When an O atom (bonded to 4 In; 2.57 Å from the defect) at an O vacancy (charge +2; the missing O was bonded to 3 In and 1 Ga; nearest metals In at 1.9 Å, In at 2.2 Å, Ga at 2.4 Å, In at 2.6 Å and In at 3.3 Å) in indium gallium oxide (amorphous, 3 In per 1 Ga) is calculated with HSE06 on r2SCAN geometries (remark: such values missed their lab check; a learned potential made the glass), the nuclear quadrupole coupling constant C_Q of ¹⁷O is 2.95 MHz.
We ran r²SCAN on the H_i–Nb_Hf pair in monoclinic HfO2 (P21/c) (N↑ − N↓ equivalent to 1 μB at q = -1 and 2 μB at q = -2, higher-lying local minimum at q = -1) (remark: the pair isn't bound at some charges; this method missed its lab check) and found that its (2-/-) double acceptor level above the valence band is 3.97 eV and its (2-/-) double acceptor level below the conduction band is 0.61 eV.
We ran HSE06 on r2SCAN+rVV10 geometries on vacancy-compensated Zn-doped Hf0.5Zr0.5O2 (monoclinic, P21/c) with 3.12% Zn on cation sites and 1.56% vacancies on O sites (in-plane lattice fixed to the polar phase's (111) plane at 0% biaxial strain, most stable orientation of this phase, one Zr16Hf15ZnO63 special quasirandom structure) (remark: not checked against measurements; the monoclinic phase is strongly distorted) and found that its calculated VBM–CBM gap (counting any defect levels) is 5.42 eV.
We ran r2SCAN+rVV10 on MoF6 adsorbed on fluorinated bixbyite In2O3(111) with 3.4 bridging F per nm² (not dissociated, surface concentration 0.56E14 cm-2) (remark: at best metastable, as a reacted form is lower in r2SCAN+rVV10; a bond of the surface opens) and found that its adsorbate net charge from Bader analysis is -0.48 e and its adsorbate-induced shift of the vacuum level is 0.56 eV.
We ran PBEsol on Ag_3/RuAl(110) (clean surface) (adsorption only, no surface reaction) (remark: the same calculation in r2SCAN+rVV10 missed its lab check) and found that its heaped or upright form energy, taken relative to the flat-lying form is 1.18 eV.
When a free-standing (100) film of 6 cation layers cut from antipolar orthorhombic (Pbca) Hf0.5Zr0.5O2 (indexed on a 10.0 × 5.2 × 5.1 Å cell, Hf and Zr in alternate planes, with 1 × (3 O replaced by 2 N) on each face per 27 Å² cell) is calculated with r2SCAN+rVV10 (remark: not checked against measurements), the magnitude of the lateral cation–anion polar displacement at the film's mid-thickness is 0.024 Å and the mid-film cation–anion polar displacement (out-of-plane magnitude) is 0.003 Å.
When Pd_6/ZrN(100) (clean surface) (lowest total energy among the structures sampled, no cluster-surface reaction) is calculated with r2SCAN+rVV10 (remark: this method missed its lab check; this method wrongly makes the bulk metal magnetic), the formation energy per atom with respect to bulk metal is 0.46 eV.
We ran r2SCAN ΔSCF on r2SCAN+rVV10 geometries on a C atom (in C6H14NSi; bonded to 2 H and C, and to Si of the surface; C-C 1.58 Å, C-surface Si 1.88 Å) of reacted SiH3(NiPr2) (split into C6H14NSi (on N and Si), H (on Si) and 2 × H (on N)) on bare β-Si3N4(0001) (coverage 0.67 per nm²) (remark: not checked against measurements; the surface is metastable, as it has a lower form; other products may be lower) and found that its chemical shift ΔE_b of the carbon 1s binding energy relative to carbon bonded to 3 hydrogen atoms and to carbon in SiH3(NiPr2) vapour is -0.63 eV, its initial-state C 1s binding energy shift with respect to C bound to 3 H and another C in gaseous SiH3(NiPr2) is 1.08 eV and its final-state contribution to the C 1s core-level shift relative to C bonded to 3 H and C in gas-phase SiH3(NiPr2) is -1.71 eV.
When an O atom (neighbours Ga at 1.86 Å (which has 4 O), Ga at 1.87 Å (4 O), Ga at 1.90 Å (4 O)) in amorphous form of Ga2O3 (defect-free, melt-quenched sample 7, broadened by 1 eV, energy scale aligned to the experimental peak of ZnO) is calculated with r2SCAN with half a core hole (remark: such values missed their lab check; a learned potential made the glass), the O K-edge onset energy (σ = 0.25 Mb) is 533.35 eV, the O K-edge XAS centroid (528–548 eV) is 539.38 eV, the O K-edge XAS peak position (1st of 2 peaks) is 535.2 eV and the position of the 2nd of 2 oxygen K-edge absorption peaks is 538.4 eV.
When an O atom (bonded to 3 Zn; 3.91 Å from the defect) at interstitial H (charge -1; as a hydroxyl; nearest metals Zn at 2.4 Å, Zn at 2.5 Å, Zn at 2.5 Å, Zn at 2.8 Å and Zn at 3.1 Å) in gallium zinc oxide (amorphous, 1 Ga per 5 Zn) is calculated with r²SCAN (remark: not checked against measurements; a learned potential made the glass; it may ionize in a larger cell; metals trap two of the electrons, and in HSE06 such forms are almost never as stable as charge +1; without the cell's charged background, about 0.2 eV higher per unit of positive charge; with the core hole its sign may differ), the initial-state O 1s core-level binding energy shift relative to the O average in the defect-free film is -0.89 eV and the initial-state ΔBE(O 1s) vs. the same atom without the defect is 0.03 eV.
When a Cr_Ga center in zincblende GaP (F-43m) (charge 0, spin 3/2, about C3v symmetry, nucleus: Ga with 4 P at 2.35 to 2.36 Å, 3.81 Å from the atom with the most spin, mean of 3 alike) is calculated with r2SCAN on HSE06 geometries (remark: the isotropic part lacks core polarization; in a test radical the isotropic part was over 25% off the all-electron value), the ⁶⁹Ga isotropic hyperfine coupling is 13.2 MHz and the dipolar hyperfine coupling T(⁶⁹Ga) (A∥ = A_iso + 2T) is 0.24 MHz.
We ran r2SCAN with HSE06 band edges on a Sc_Li center in ferroelectric LiTaO3 (R3c) (chemical potentials referenced to the elemental phases) (remark: not checked against measurements) and found that its ΔH_f (E_F = E_VBM + E_g/2) is -4.38 eV and its most stable charge state with the Fermi level at midgap is 2 e.
When a Ga atom (bonded to 4 O; to 5 O without the defect; 1.95 Å from the defect) at an O vacancy (charge +2; the missing O was bonded to 1 In and 2 Ga; nearest metals Ga at 2.0 Å, In at 2.1 Å, In at 2.8 Å, Ga at 3.0 Å and Ga at 3.1 Å) in InGaZnO4 (amorphous, quench rate = 270 K/ps) is calculated with LAK on r2SCAN geometries (remark: such values missed their lab check; a learned potential made the glass), the C_Q(⁷¹Ga) is -20.0 MHz.
We ran transition-state theory on ωB97M-V//r2SCAN+rVV10 with a CCSD(T) cluster correction on the etch step (*O)3Si(OH) + HF(g) + HF(g) → (*O)3SiF + HF(g) + H2O(g) (HF replacing OH, with a second HF as the proton's relay) on hydroxylated α-cristobalite SiO2(101) surface with a single-silanol density of 4.9 OH/nm² (surface unit cell of 1.63 nm²) (remark: r2SCAN+rVV10 missed its lab check on barriers) and found that its log10 of the unimolecular rate constant in s⁻¹ at 25 °C, adsorbed state to transition state is -7.3, its log10 of the unimolecular rate constant in s⁻¹ at 250 °C, adsorbed state to transition state is 0.8 and its log10 of the unimolecular rate constant in s⁻¹ at 600 °C, adsorbed state to transition state is 5.1.
We ran r²SCAN on hydrogen diffusing interstitially in CoSi2 (Fm-3m) (rate-limiting transition state for 3D diffusion, H with 2 Co and 2 Si neighbors) and found that its Bader charge on H is -0.64 e and its QTAIM atomic basin volume of H is 4.5 Å^3.
We ran optB86b-vdW on r2SCAN geometries on Rh solute in Ta (Im-3m) (remark: the same calculation in r2SCAN missed its lab check on differences between solutes) and found that its equilibrium activation energy for diffusion by the vacancy mechanism, relative to its most stable site is 4.55 eV.
We ran r²SCAN on a Zn atom (bonded to 4 O; 3.74 Å from the defect) at an O vacancy (charge +2; the missing O was bonded to 2 In and 2 Zn; nearest metals Zn at 2.2 Å, In at 2.5 Å, In at 2.6 Å, Zn at 2.7 Å and Zn at 3.1 Å) in indium zinc oxide (amorphous, 1 In per 2 Zn) (remark: such values missed their lab check; a learned potential made the glass) and found that its nuclear quadrupole coupling constant C_Q of ⁶⁷Zn is 17.0 MHz and its asymmetry parameter η of the electric field gradient tensor is 0.74.
We ran PBEsol on YPtGe2 (Immm) (r²SCAN geometry, a < b < c setting) and found that its areal ballistic conductance for transport normal to the (001) plane is 0.297 ×10¹⁵ S/m², its areal ballistic conductance for transport normal to the (100) plane is 0.354 ×10¹⁵ S/m², its areal ballistic conductance for transport normal to the (010) plane is 0.215 ×10¹⁵ S/m², its areal ballistic conductance for transport normal to the (110) plane is 0.336 ×10¹⁵ S/m², its areal ballistic conductance for transport normal to the (101) plane is 0.356 ×10¹⁵ S/m² and its areal ballistic conductance for transport normal to the (011) plane is 0.254 ×10¹⁵ S/m².
When an Ag_i center in tellurantimony (Sb2Te3) (under the most favourable growth conditions for the dopant, Δμ_Ag = -0.01 eV relative to the elemental phase) is calculated with r2SCAN+rVV10 with HSE06 band edges (remark: an unsure finite-size correction; a lower state may be missing; not checked against measurements), the formation energy E_f of the defect with charge +1 for a Fermi level at the top of the valence band is 0.39 eV and the ΔH_f (E_F = E_VBM + E_g/2) is 0.60 eV.
We ran HSE06 on W_Ga point defect close to the interface of amorphous Al2O3 on amorphous InGa3Zn2O8 (at a depth of 0.6 Å in amorphous InGa3Zn2O8 from interface 1) (remark: one site in one model; one charge is only metastable; includes a wider rearrangement of the stack; an unsure charge correction) and found that its +3/+2 CTL referenced to the VBM of amorphous InGa3Zn2O8 is 5.21 eV and its +3/+1 CTL referenced to the VBM of amorphous InGa3Zn2O8 is 4.20 eV.
We ran r2SCAN+rVV10 on the band of the antisymmetric C-H stretch of CH3 bonded to N (the lower in wavenumber of 2 such; 7 modes per cell) at the reacting site after the step O-H* + Hf(NMe2)4 → O-Hf(NMe2)3* + HNMe2 on 4H-SiC(0001):OH (1 OH per top Si) (1.0 nm² supercell) (remark: an idealized termination; the product may have lower forms) and found that its average length of the stretching bonds is 1.102 Å and its bond-parallel Cartesian force constant k_∥ between the two bonded atoms is 27.3 eV/Å².
When Ge on Y's site next to a vacancy of O in cubic Y2O3 (Ia-3) (charge -2, spin 1/2, on the Y site with 6 O at a mean 2.28 Å, about C1 symmetry, nucleus: O with 4 Y at 2.27 to 2.36 Å, 3.7 Å from the atom with the most spin) is calculated with PBEsol on HSE06 geometries, the isotropic hyperfine interaction with the oxygen-17 nucleus is -6.81 MHz, the ¹⁷O anisotropic HFCC A_aniso (A∥ = A_iso + 2A_aniso) is -2.71 MHz, the ¹⁷O NQCC is 0.79 MHz and the atomic spin population (Voronoi partitioning) is 0.036 electrons.
When the removal of one surface atom as CF4(g) on initially bare diamond(100), with symmetric dimers (2×1), after adsorbing 11.9 HF per nm² (surface unit cell of 1.01 nm²) is calculated with HSE06//r2SCAN+rVV10 (remark: not checked against measurements; an upper bound; r2SCAN+rVV10's magnetism here may be an artefact), the E_rem, lowest value among the sites found, any ligands sourced from the surface is 6.17 eV.
We ran PBEsol on the band of the rock of CH3 bonded to Ga (the 2nd highest in wavenumber of 3 such; 2 modes per cell) at the reacting site after the step Ga(CH3)3(g) → Ga(CH3)2* + CH3* (at two bonded surface atoms (bare Si and bare Si)) on otherwise H-passivated (110) surface of Si (1.3 nm² supercell) (remark: the product may have lower forms) and found that its intensity-weighted band center in the harmonic approximation is 675 cm⁻¹.
When Zn2SnO4 (P4122) with Ce/(Ce+Zn) = 3.12% (7.7×10²⁰ cm⁻³) (dopants: neutral and periodic, site neighbors: 4 O, lattice: undoped r2SCAN, SOC: off) is calculated with r²SCAN (remark: not checked against measurements; the relaxation didn't fully converge), the mean energy of the second-lowest minority-spin Ce f level in the conduction band (above the valence band edge) is 5.44 eV, the bottom of the second-lowest minority-spin Ce f level in the conduction band (above the valence band edge) is 5.41 eV, the top of the second-lowest minority-spin Ce f level in the conduction band (above the valence band edge) is 5.55 eV, the filling of the second-lowest minority-spin Ce f level in the conduction band is 0.0 % and the share on Ce of the second-lowest minority-spin Ce f level in the conduction band is 66 %.
When a surface Ag atom (bonded to 9 Ag, and to Al of the adsorbate; level with the adsorbate-free surface's top heavy atom; one of 3 alike) beside the adsorbed product of the step AlMe3 → AlMe2* + Me* on bare (111)-oriented silver surface (adsorbate coverage of 0.87 per nm²) is calculated with r2SCAN+rVV10 (remark: the product may have lower forms), the shortest Ag–Ag bond length is 2.85 Å, the maximum Ag–Ag bond length is 2.91 Å and the bond length between surface Ag and adsorbate Al is 2.75 Å.
We ran r²SCAN on a Pd_i center in Ti2AlC (P63/mmc) and found that its Bader charge on Pd is -2.95 e, its Pd magnetic moment is 0 μB, its defect relaxation volume is 13.1 Å^3, its minimum Pd-Al distance is 2.29 Å and its minimum Pd-Ti distance is 2.87 Å.
When CH3CH2I adsorbed on Rh(111) precovered with 2.5 Me-amd per nm² (1.57 nm² cell, Me-amd: N,N'-dimethylacetamidinate) is calculated with r2SCAN+rVV10//rev-vdW-DF2 (remark: the same calculation in rev-vdW-DF2 missed its lab check on clean surfaces; the slab's lower magnetic state isn't used), the adsorption energy (negative values indicate binding) is -1.24 eV.
When anatase TiO2 with 1 C for Ti in 16 formula units (stress-free, space group P1, the ideal anatase cell's axes a ≤ b, single domain at 0 K and fixed strain) is calculated with PBEsol (remark: the same calculation in r2SCAN+rVV10 missed its lab check; the cell is polar, so this may be a frozen ferroelectric's response), the avg. static dielectric constant κ is 44.1, the a-axis static dielectric constant is 49.7, the static ε_r along b is 56.7 and the static permittivity ε_c is 25.9.
When the reaction AsH3(g) + Cl* → AsH2* + HCl(g) (exchange with a surface group; the two bonds swap partners) at a surface Ge atom on Cl-covered Ge(001)-2×1 (2.56 nm² cell) is calculated with RPBE//r2SCAN+rVV10 (remark: not checked against measurements), the ΔE_ads before reaction (negative if bound) is 0.11 eV, the energy of reaction between isolated reactants and isolated products is 0.04 eV, the reaction energy from separated reactants to adsorbed products, before desorption is 0.72 eV and the E_des (product) is -0.67 eV.
We ran ωB97X-D3(BJ) on gaseous RuH(SiH3O)F4 (remark: spin-contaminated; a species has a lower, rearranged form) and found that its μ is 3.51 D.
We ran LAK on r2SCAN geometries on a Zn atom (bonded to 4 O at 1.92 to 2.05 Å) in amorphous phase of In-Ga-Zn-O with 2:1:3 cation stoichiometry (undefected host, quenched structure no. 3) (remark: such values missed their lab check; a learned potential made the glass; the sign means little, as η is near 1) and found that its nuclear quadrupole coupling constant C_Q of ⁶⁷Zn is -18.1 MHz.